Simulation summary

Crystal & Symmetry & System & Method & Remark & Result \\
\hline
isolated Ru adatom on Ta(110) with 25% Co in the top layer & - & - & RPBE & the same calculation in r2SCAN+rVV10 missed its lab check on metal adatoms; the adatom is metastable, as it's lower once it enters or rearranges the surface; it's partly embedded in the top layer; the slab's magnetism may be an artefact; the added element's arrangement is assumed & adsorption energy from the free atom (negative if bound) -6.035 eV \\
O diffusion along the Σ3 (111)[1-10] symmetric tilt grain boundary in fcc Ir & - & - & r²SCAN & this method missed its lab check & activation energy including any defect formation (along [1-10]) 2.77 eV; activation energy including any defect formation (along [11-2]) 2.77 eV; activation energy in the easiest direction minus the bulk's -0.10 eV; activation energy in the easiest direction minus the bulk's, plus the segregation energy -0.28 eV \\
a regular Si-N bond near the interface of nitrided SiO2 on the polar faces of 4H-SiC & - & 0.3 Å into the amorphous SiO2 from interface 1, the Si face, (0001), of 4H-SiC against nitrided SiO2, total charge 0, reaction: Si-N + NH3 → Si-NH2 + H-N & HISS & one path at one site in one model; more than one step, with one saddle converged; not checked against measurements & energy of the transition state relative to the neutral site alone and NH3 in the gas 3.41 eV \\
α-quartz SiO2 & P3221 & N on O's site next to Zr on Si's site, in its lowest form at each charge & DD-r²SCAN & the supercell may bias an open shell's anisotropy; depends on the cell's size; not checked against measurements & lowest principal value of the elastic dipole (positive if it expands the crystal) (charge +2, Fermi level at the valence band top) -21.0 eV; middle principal value of the elastic dipole (positive if it expands the crystal) (charge +2, Fermi level at the valence band top) 3.7 eV; highest principal value of the elastic dipole (positive if it expands the crystal) (charge +2, Fermi level at the valence band top) 16.3 eV \\
RhCl(CO)2 adsorbed on Si-terminated RhSi(011) (MnP type, axes b < a < c) carrying 12.6 preadsorbed H per nm² & - & periodic surface cell of 1.58 square nanometres & rev-vdW-DF2 & the layer rearranges into a higher form than its reference, and a lower one may exist; it may split as it lands & net Bader charge on the adsorbate -0.81 e; work function change on adsorption -0.03 eV; highest harmonic wavenumber of the adsorbate 2037 cm-1 \\
orthorhombic antipolar HfO2 (space group No. 61, Pbca) containing titanium on 6.25% of its cation sites & - & Hf30Ti2O64 SQS supercell, one configuration, matched to the polar phase's (001) plane at +2% biaxial strain, own lowest-energy orientation & GGA-PBEsol & not checked against measurements & energy relative to the polar Pca21 film -16.6 meV per formula unit \\
dissociation of adsorbed Si3H8 into adsorbed SiH3SiH2SiH2 and H on the Si-terminated C54-TiSi2(111) surface precovered with 3.7 N(CH3)2/nm² & - & periodic surface cell of 1.36 square nanometres & optB88-vdW//rev-vdW-DF2 & the same calculation in rev-vdW-DF2 missed its lab check on clean surfaces' barriers; the surface itself rearranges; the layer rearranges into a higher form than its reference, and a lower one may exist; any barrier to entering the layer is left out & energy of the transition state relative to the gas-phase reactant 0.58 eV \\
clean Cu(111) surface & - & C atom (in C5O5W; bonded to O and W; one of 3 alike) of the adsorbed product of the step W(CO)6 → W(CO)5* + CO*, coverage 1.14 × 10¹⁴ cm⁻² & r²SCAN+rVV10 & the product may have lower forms & bond length C-O 1.15 Å; bond length C-W 2.05 Å; height above the adsorbate-free surface's top heavy atom 2.5 Å \\
non-crystalline CaMgSi2O6 & - & one triplet O2 molecule, lowest-energy solute site in one amorphous cell, centred 2.75 Å from the nearest atom of the solute-free host, minimum solute–host separation r(O–Mg) = 2.72 Å & r²SCAN on r²SCAN+rVV10 geometries & not checked against measurements; a learned potential made the glass; the search can miss sites where the gas takes an electron or reacts & solution energy (from the free gas, negative if bound) -0.08 eV \\
3C-silicon carbide & - & B–B defect pair (BC–BSi), 3C polytype, charge +1, C3v symmetry, local vibrational mode: the 2nd highest of 2, mostly of atoms other than the defect's B and B, 2-fold degenerate, in a phonon gap & r²SCAN & its lab check passed, but had no case like this; a nearby empty level may soften the modes too much; may depend on the cell's size and k-points & harmonic wavenumber 667 cm-1; harmonic wavenumber (from the fewer displacements used to compare functionals) 670 cm-1; harmonic wavenumber (¹⁰B in place of ¹¹B at both of the defect's B) 670 cm-1 \\
In-Ga-O in the amorphous phase (In:Ga at. ratio 1:2) & - & hydroxyl's O at interstitial H (charge +1) & LAK with a full core hole on r²SCAN geometries & such values missed their lab check; a learned potential made the glass; some sites aren't minima in HSE06; some sites include a lasting rearrangement of the glass & onset of the O K-edge absorption (where the cross-section reaches 0.25 Mb, with 1 eV broadening, calibrated to ZnO's measured peak, mean over 32 sites) 533.78 eV; onset of the O K-edge absorption (where the cross-section reaches 0.25 Mb, with 1 eV broadening, calibrated to ZnO's measured peak, lowest of 32 sites) 533.19 eV; onset of the O K-edge absorption (where the cross-section reaches 0.25 Mb, with 1 eV broadening, calibrated to ZnO's measured peak, highest of 32 sites) 534.65 eV; scatter (1σ) of the onset of the O K-edge absorption (over 32 sites) 0.41 eV; onset of the O K-edge absorption (where the cross-section reaches 0.25 Mb, with 1 eV broadening, calibrated to ZnO's measured peak, mean over the 7 sites where it's bonded to 2 Ga) 534.20 eV; onset of the O K-edge absorption (where the cross-section reaches 0.25 Mb, with 1 eV broadening, calibrated to ZnO's measured peak, mean over the 7 sites where it's bonded to 2 In and 1 Ga) 533.59 eV \\
H-covered AlN(0001)-2×2 with N adatoms & - & reaction B(C2H5)3(g) + H* → B(C2H5)2* + C2H6(g) (exchange with a surface group; the molecule's C atom bonds to the surface group's H atom, and the rest of the molecule stays on the surface) at a surface N adatom, computational cell spanning 1.00 nm^2 & r²SCAN+rVV10 & includes a rearrangement of the surface & zero-point correction to the adsorption energy before reaction 0.03 eV \\
*Ta(NH)Br3 + *H → *Ta(NH)Br2 + *HBr step over N-terminated ε-phase TaN(10-11) & - & - & harmonic transition-state theory on RPBE//rev-vdW-DF2 & the path's real top is probably higher; only an estimate, as no saddle converged & log10 of the forward rate constant in s⁻¹ (200 °C, per site at unit coverages) -0.8; log10 of the forward rate constant in s⁻¹ (300 °C, per site at unit coverages) 1.8; log10 of the forward rate constant in s⁻¹ (400 °C, per site at unit coverages) 3.6; log10 of the backward rate constant in s⁻¹ (300 °C, per site at unit coverages) 12.3 \\
ZrCl4 adsorbed on the bare (111) facet of Au & - & non-dissociative adsorption, θ = 0.86 nm⁻² & rev-vdW-DF2 & the real surface's reconstruction is left out & shortest bond from adsorbate Zr to surface Au 2.88 Å \\
the reaction Ru(C2H5)Cp(CO)2* → Ru(CH3CH)Cp(CO)2* + H* on Ru(10-15) precovered with 1.8 (Cp) per nm² & - & 1.69 nm² cell & rev-vdW-DF2 & the barrier may be far too high, as the path may not begin at the reactant's lowest pose & C-H distance in the transition state (breaking bond) 1.42 Å; magnitude of the transition state's imaginary frequency (rigid slab) 589 cm-1; net Bader charge on the adsorbate in the transition state -1.10 e; zero-point correction to the forward barrier -0.18 eV \\
Ba4Ti3O10 in the Ruddlesden-Popper structure & - & (001) growth plane, 0% equibiaxial strain, Fmm2, ideal Ruddlesden–Popper axes a ≤ b & LDA & not checked against measurements & mean polar displacement of Ti along a 0.058 Å; mean polar displacement of Ti along b 0.058 Å; mean polar displacement of Ti along c 0.000 Å \\
elementary step Al(CH3)BrCl* → Al(CH3)Br* + Cl* on D0₂₃-type ZrAl3(110) with Al termination & - & - & rev-vdW-DF2 & this method puts whole depositions too far uphill & reaction energy (each species adsorbed separately) -0.01 eV \\
Bi/Na-substituted BaZrO3 in the perovskite structure (1 Ba-site Bi and 1 Ba-site Na per 8 f.u.) & - & unstressed, most stable arrangement identified, Pm space group, pseudo-cubic notation with a ≤ b ≤ c & LDA & not checked against measurements; includes local shifts around the defects & mean polar displacement of Zr along a 0.000 Å; mean polar displacement of Zr along b 0.042 Å; mean polar displacement of Zr along c 0.052 Å \\
bilayer of ZrSSe (S-Zr-Se from the bottom) on ZrSSe (Se-Zr-S from the bottom) midway between AcB CaB and AcB AbC stacking & - & stacking sequence read from the bottom up, capital letters denote anions & rev-vdW-DF2 & not checked against measurements; sensitive to the choice of valence shells & energy relative to AcB CaB stacking 11.95 meV per unit cell; interlayer spacing between the facing atomic planes 3.072 Å \\
ZrSiO4 & I41/amd & Al on Si's site next to P on Si's site, charge +1, spin 1/2, about Cs symmetry, nucleus: Zr with 8 O at 2.07 to 2.30 Å, 2.23 Å from the atom with the most spin & r²SCAN on HSE06 geometries & the isotropic part is numerically unsure by about 3 MHz; the isotropic part lacks core polarization; in a test radical the isotropic part was over 25% off the all-electron value & isotropic ⁹¹Zr hyperfine coupling a 7.11 MHz \\
monoclinic ZrO2 & P21/c & Pt on Zr's site, charge +1, spin 1/2, about C1 symmetry, nucleus: Zr with 7 O at 2.04 to 2.34 Å, 2.34 Å from the atom with the most spin & DD-PBE0 on HSE06 geometries & - & net spin on the atom (in its Voronoi cell) -0.007 electrons \\
Ga-Zn-O in the amorphous phase (Ga:Zn at. ratio 2:1) & - & O atom (of a hydroxyl; neighbours Ga at 1.84 Å (which has 4 O), Ga at 1.92 Å (5 O); H at 0.993 Å; 0.99 Å from the defect) at interstitial H (charge +1; as a hydroxyl; nearest metals Ga at 2.3 Å, Ga at 2.4 Å, Ga at 2.6 Å, Ga at 3.3 Å and Ga at 3.3 Å) & LAK ΔSCF on r²SCAN geometries & a learned potential made the glass; without the cell's charged background, about 0.2 eV higher per unit of positive charge & core-level O 1s binding-energy shift (relative to its element's mean in the defect-free film) 1.32 eV \\
hydroxylated m-HfO2(-111) (2.3 terminal OH nm⁻², 2.3 bridging OH nm⁻²) & - & reaction O-H* + ZrCl4 → O-ZrCl3* + HCl (first ligand exchange), 1.31 nm² simulation cell & r²SCAN+rVV10 & other bonds change too & zero-point correction to the activation barrier (from the adsorbed state) -0.11 eV; zero-point correction to the adsorption energy before reaction 0.03 eV \\
3R-molybdenum disulfide & R3m & interstitial Ru atom (Ru_i) & DD-RSH-CAM & a lower state may be missing; a charge may not be stable; this method missed its lab check on levels & classical barrier to nonradiative capture (electron capture at charge +1) 1.11 eV \\
titanium monosilicide (TiSi) & Pnma & Ag diffusion via vacancies, substituting for Si, with an Si vacancy partner, cell setting b < c < a & r²SCAN & - & Bader charge of Ag (at the transition state) -1.35 e; magnetic moment of Ag (at the transition state) 0.01 μB; relaxation volume (at the transition state) 13.6 Å³; shortest Ag-Si distance (at the transition state) 2.44 Å; shortest Ag-Ti distance (at the transition state) 2.64 Å \\
the first transition state in the aqueous oxidation of the Si-Si bond of SiH(OSiH3)(SiH3)-SiH3 (a cluster model of silicon's native oxide) by H2O2 with NH3 & - & 3 further explicit waters, etchant at 1 mol/L, its parts already together, multistep oxidation; at this point: Si-O forms and H transfer & ωB97M-V/SMD//B3LYP-D4 & - & Si-Si Wiberg bond order (bond to the leaving group) 0.96; intrinsic atomic orbital charge on the central Si 0.68 e; intrinsic atomic orbital charge on the leaving Si 0.36 e; Si-O Wiberg bond order (forming bond) 0.14 \\
zinc-blende SiGe & F-43m & Hg on Si's site, an ordered alloy, charge -1, spin 1/2, about Cs symmetry, nucleus: Ge with 3 Si at 2.36 to 2.39 Å and 1 Hg at 2.51 Å, 4.1 Å from the atom with the most spin, mean of 2 alike & HSE06 & sensitive to the k-mesh & net spin on the atom (in its Voronoi cell) 0.038 electrons; net s spin on the atom (in its PAW sphere) 0.002 electrons; net p spin on the atom (in its PAW sphere) 0.020 electrons; net d spin on the atom (in its PAW sphere) 0.002 electrons \\
ordered In0.25Al0.75As & P-43m & interstitial C atom (C_i), chemically ordered alloy & r²SCAN & - & distance from the C atom to its nearest neighbour, Al (charge +1) 1.88 Å; distance from the C atom to its nearest neighbour, As (charge 0) 1.93 Å; distance from the C atom to its nearest neighbour, Al (charge -1) 1.91 Å; distance from the C atom to its nearest neighbour, Al (charge -2) 1.93 Å \\
ordered Hf0.5Zr0.5O2 & Pc & N–Y defect pair (NO–YHf), polar orthorhombic phase, Hf and Zr in alternate (001) planes, charge 0, at a 3-fold site of O, C1 symmetry, local vibrational mode: the only one, an asymmetric O-N-Zr stretch & r²SCAN & may lie within the host's longitudinal optical band & share of the mode's kinetic energy (on the defect's N) 0.57; share of the mode's kinetic energy (on an O 1.53 Å from the defect's N) 0.30 \\
InGaZnO4 & P2/m & Ir on Ga's site, Ga and Zn ordered in rows, charge 0, spin 1, about Cs symmetry, nucleus: In with 6 O at 2.15 to 2.23 Å, 3.65 Å from the atom with the most spin, mean of 2 alike & HSE06 & the isotropic part lacks core polarization & principal ¹¹⁵In hyperfine value (smallest in size) 2.13 MHz; principal ¹¹⁵In hyperfine value (middle in size) 2.24 MHz; principal ¹¹⁵In hyperfine value (largest in size) 3.62 MHz \\
osmium monosilicide (OsSi) & Pm-3m & freestanding 2.97 nm (111) film, 35 atomic layers thick, Si-terminated top and bottom, current in the [10-1] direction at 300 K, site-projected within atomic spheres & r²SCAN & - & share of the ballistic conductance (layer 1 from the top, Si) 1.5 %; share of the ballistic conductance (layer 2 from the top, Os) 8.1 %; share of the ballistic conductance (layer 3 from the top, Si) 1.4 %; share of the ballistic conductance (layer 4 from the top, Os) 5.0 %; share of the ballistic conductance (layer 5 from the top, Si) 1.1 %; share of the ballistic conductance (layer 6 from the top, Os) 4.2 % \\
near-interfacial germanium vacancy in a SiO2/Si0.75Ge0.25 heterostructure ((110) orientation, Si0.75Ge0.25 strained to match Si) & - & at a depth of 6.8 Å in the Si0.75Ge0.25 from interface 1, with 1 Ge + 3 Si as nearest neighbors & HISS & one site in one model; shallow levels aren't counted; a nearby site is lower; a lower state of another sort isn't counted & stable charge with the Fermi level at the VBM of Si0.75Ge0.25 0.00 e; stable charge with the Fermi level at the CBM of Si0.75Ge0.25 -2 e \\